Relaxed structures from a DFT study of Al on Si's site next to P on Si's site in HfSiO4 (I41/amd)

They can include metastable forms and reference structures, such as a clean host or a free molecule. Learned potentials proposed many of the starting structures, and made any amorphous part.

A periodic cell (AlHf30O120PSi28), relaxed in HSEsol:
180
Lattice="9.8199 3.2733 8.8908 3.2733 -9.8199 -8.8908 -3.2733 9.8199 -8.8908" pbc="T T T"
O -0.004 1.21 -15.935
Si 0 0.01 -14.839
O 1.192 -3.28 -14.421
O 1.202 0.023 -13.766
Hf 3.274 -0.031 -13.369
Si -0.001 3.272 -13.33
O 3.27 -2.028 -13.039
O 3.275 2.069 -12.934
O -0.001 2.064 -12.265
O -0.001 4.482 -12.266
Al 3.272 -3.274 -11.861
Hf 0.01 -0.007 -11.86
Si 3.274 3.268 -11.857
O 2.065 -0.002 -11.451
O 4.483 -0.001 -11.446
O -2.069 6.544 -11.446
O 2.067 3.274 -10.786
O 4.481 3.275 -10.781
O 2.026 -3.273 -10.679
O 4.518 -3.272 -10.679
P 3.272 -6.547 -10.376
Si 3.273 0.012 -10.382
Hf -0.002 3.271 -10.382
Hf 6.541 3.268 -10.373
O 6.556 -1.2 -9.955
O 0.002 1.206 -9.969
O 6.549 1.212 -9.958
O -0.002 5.34 -9.969
O 3.271 -7.723 -9.394
O 3.272 -5.395 -9.368
O 3.272 -1.18 -9.287
O 3.275 1.217 -9.304
O 3.273 5.338 -9.297
Hf 3.272 -3.226 -8.927
Si -0.001 0.004 -8.89
Si 6.55 0.005 -8.884
Hf 3.273 3.275 -8.891
Si -0.003 6.546 -8.891
O 1.209 3.257 -8.503
O 5.342 3.275 -8.48
O 7.759 3.281 -8.487
O 1.207 -3.279 -8.433
O 5.338 -3.279 -8.433
O 5.32 -6.546 -7.83
O 1.205 0.002 -7.814
O 5.343 0.005 -7.811
O 7.758 0.004 -7.81
O -1.216 6.546 -7.829
O 1.211 6.545 -7.828
Hf 3.272 -6.54 -7.371
Si 6.555 -3.276 -7.388
Hf 3.274 0.007 -7.406
Si -0.003 3.259 -7.443
Si 6.551 3.275 -7.411
Hf 3.264 6.548 -7.401
O 3.27 -4.485 -7.026
O 3.271 -2.056 -6.997
O 3.268 2.07 -6.992
O 9.82 2.07 -7.016
O 3.265 4.478 -6.992
O -0.001 2.064 -6.354
O -0.002 4.469 -6.388
O -0.004 8.62 -6.396
O 6.559 -4.486 -6.319
O 6.559 -2.067 -6.318
O 6.552 2.069 -6.338
O 6.553 4.483 -6.34
Hf 6.555 -6.552 -5.915
Si 3.268 -3.277 -5.944
Hf 6.549 0 -5.922
Si 3.273 3.274 -5.916
Hf 6.535 6.547 -5.917
Hf -0.001 6.555 -5.913
O 4.473 -6.546 -5.522
O 2.063 0.009 -5.515
O 4.481 0.009 -5.514
O 8.61 -0.004 -5.507
O 2.078 6.543 -5.529
O 4.481 6.541 -5.505
O 8.616 6.543 -5.52
O 2.062 -3.283 -4.865
O 4.474 -3.284 -4.865
O 8.615 3.284 -4.873
O 2.069 9.832 -4.86
O 8.611 -3.275 -4.84
O 2.075 3.262 -4.823
O 4.486 3.276 -4.847
Hf 0 3.306 -4.524
Hf 6.559 3.273 -4.453
Hf 6.536 -3.273 -4.445
Si 3.272 0.007 -4.445
Si 9.823 -0.005 -4.437
Si 3.266 6.543 -4.436
O -0.001 5.276 -4.129
O 6.546 -5.337 -4.031
O 6.545 -1.207 -4.032
O -0.003 1.229 -4.028
O 6.551 1.21 -4.038
O 6.545 5.338 -4.038
O 6.545 7.75 -4.033
O 9.825 -5.334 -3.365
O 3.271 -1.205 -3.378
O 9.832 -1.215 -3.366
O 3.268 1.214 -3.369
O 9.826 1.208 -3.374
O 3.258 5.331 -3.367
O 3.265 7.752 -3.368
Hf 3.268 -3.273 -2.968
Si -0.002 0.011 -2.973
Si 6.554 0.002 -2.962
Si 6.539 6.543 -2.959
Hf 3.265 9.814 -2.964
Hf 9.78 -3.268 -2.945
Hf 3.313 3.281 -2.946
O 5.334 -3.272 -2.556
O 7.745 -3.276 -2.551
O 5.348 3.273 -2.555
O 7.758 3.276 -2.562
O 5.337 9.818 -2.554
O 11.92 -3.267 -2.466
O 1.17 3.279 -2.467
O 1.203 -0.001 -1.897
O 5.338 0.005 -1.9
O 7.754 0 -1.888
O 5.338 6.54 -1.885
O 7.753 6.544 -1.897
Si 6.535 -3.274 -1.476
Hf 3.279 -0.001 -1.49
Hf 9.848 0.005 -1.452
Si 6.559 3.273 -1.481
Hf 3.243 6.553 -1.452
Si 6.544 9.807 -1.483
O 9.818 -4.482 -1.069
O 3.268 -2.065 -1.076
O 9.804 -2.076 -1.066
O 3.273 2.072 -1.077
O 9.812 2.071 -1.069
O 3.286 4.474 -1.068
O 6.543 -2.066 -0.409
O 6.55 2.068 -0.41
O 6.548 4.477 -0.406
O 6.544 8.608 -0.404
O 6.544 11.02 -0.414
Si 9.817 -3.278 0.01
Hf 6.552 0.001 -0.007
Si 3.272 3.272 0.007
Hf 6.539 6.542 -0.003
Hf 6.547 13.05 -0.023
O 2.059 0.028 0.384
O 4.48 0.021 0.386
O 8.608 0 0.422
O 4.485 6.545 0.427
O 8.607 6.527 0.386
O 8.616 -3.28 1.087
O 11.043 -3.275 1.064
O 4.475 3.272 1.082
O 8.612 3.277 1.076
Si 3.271 0.018 1.455
Si 9.808 -0.002 1.501
Hf 6.548 3.272 1.485
Hf 6.552 9.808 1.495
O 6.547 -1.205 1.888
O 6.55 1.21 1.889
O 6.552 5.335 1.902
O 6.555 7.744 1.903
O 3.27 1.219 2.534
O 9.803 -1.212 2.57
O 9.803 1.208 2.571
Si 6.548 0.002 2.961
Hf 9.819 3.272 2.965
Si 6.547 6.539 2.978
O 5.344 3.277 3.378
O 7.756 3.277 3.378
O 7.752 -0.001 4.04
O 7.746 6.532 4.07
Hf 9.814 -0.001 4.45
Si 6.55 3.277 4.451
O 9.819 2.073 4.854
O 6.55 2.07 5.524
O 8.615 3.275 7
